orthorhombic BaMg$_{2}$Sn$_{4}$ [Immm, #71]; r²SCAN; density of states at the Fermi level: 0.26 per eV per atom
orthorhombic La$_{4}$In$_{5}$S$_{13}$ [Pbam, #55]; r²SCAN; density of states at the Fermi level: 0.12 per eV per atom
Pt2PdGe [Fmmm]; r²SCAN; density of states at the Fermi level: 0.14 per eV per atom
hexagonal Ni$_{6}$PtSb [P-6m2, #187]; r²SCAN; density of states at the Fermi level: 1.36 per eV per atom
hexagonal LaAgSb [P6$_{3}$/mmc, #194]; r²SCAN+rVV10; density of states at the Fermi level: 0.081 per eV per atom
tetragonal CaPtAl$_{5}$ [P4/mmm, #123]; r²SCAN; density of states at the Fermi level: 0.24 per eV per atom
orthorhombic ScPtIn$_{4}$ [Cmcm, #63]; r²SCAN; density of states at the Fermi level: 0.26 per eV per atom
cubic LaPd$_{7}$O$_{12}$ [Im-3, #204]; r²SCAN; density of states at the Fermi level: 0.40 per eV per atom
trigonal Sr$_{6}$Rh$_{2}$Pd [P-31m, #162]; r²SCAN; density of states at the Fermi level: 0.45 per eV per atom
orthorhombic V$_{6}$W$_{5}$Ru [Immm, #71]; r²SCAN; density of states at the Fermi level: 0.49 per eV per atom
tetragonal LuNi$_{4}$P$_{2}$ [P4$_{2}$/mnm, #136]; r²SCAN; density of states at the Fermi level: 0.66 per eV per atom
rhombohedral Y$_{2}$Rh$_{3}$Au [R-3m, #166]; r²SCAN; density of states at the Fermi level: 0.76 per eV per atom
tetragonal MoPd$_{3}$Pt$_{12}$ [P4/mmm, #123]; r²SCAN; density of states at the Fermi level: 1.37 per eV per atom
rhombohedral Zr$_{3}$SbS$_{8}$ [R-3m, #166]; r²SCAN+rVV10; density of states at the Fermi level: 0.15 per eV per atom
rhombohedral Mg$_{4}$IrPd$_{2}$ [R-3m, #166]; r²SCAN; density of states at the Fermi level: 0.32 per eV per atom
monoclinic PdAg$_{2}$Ga$_{8}$ [C2/m, #12]; r²SCAN; density of states at the Fermi level: 0.33 per eV per atom